DFT results

formula & method & remark & hopping diffusion barrier in the easiest direction [eV] \\
\hline
lone Sb ad-atom on Cu(111) & r2SCAN+rVV10 & this method missed its lab check on barriers & 0.035 \\